r2SCAN meta-GGA predicts that cubic rocksalt (B1) GaN with magnesium and molybdenum substituting 12.5% and 4.17% of the cations, respectively (0 GPa, Ga40Mg6Mo2N48 quasirandom supercell, single configuration) (remark: not checked against measurements) has a lattice parameter a of 4.250 Å.

r2SCAN ΔSCF on r2SCAN+rVV10 geometries gives an O atom (bonded to 2 O) of intact adsorbed O3 on aminated monoclinic HfO2(001), with 3.8 bridging NH2 and 3.8 bridging OH per nm² (coverage 0.95 per nm²) (remark: its lab check passed, but had no case like this; the surface is metastable, as it has a lower form; at best metastable, as a reacted form is lower; a bond of the surface opens; less sure, as electrons probably drifted into a level that the hole pulls down) a binding energy Eb of the oxygen 1s level with respect to the vacuum level of the surface without adsorbates (calibrated to one measured line) of 538.71 eV, an EB(O 1s) − EB(substrate O 1s) of 4.00 eV and a final-state contribution to the O 1s core-level shift relative to the substrate peak of 0.87 eV.

r2SCAN meta-GGA gives a Ga-on-Si substitution in TiSi (titanium monosilicide) (Pnma, orthorhombic) (remark: not checked against measurements) a solution energy of Ga relative to bulk Ga and bulk Si of 0.53 eV.

PBEsol on HSE06 geometries predicts that a defect pair of a Si-on-Al substitution and a Zr-on-Al substitution in AlN (aluminum nitride) (charge +1, spin 1/2, about C1 symmetry, nucleus: Al with 4 N at 1.86 to 1.89 Å, 3.14 Å from the atom with the most spin) has a quadrupole coupling constant CQ(²⁷Al) of -2.08 MHz and a local spin population from Voronoi analysis of 0.014 electrons.